Calculated properties

r2SCAN gives Li2ScIO6 in R3 a mean electron effective mass of 1.10 m_e.
r2SCAN gives Sr3Lu4O9 in R32 a mean electron effective mass of 0.50 m_e.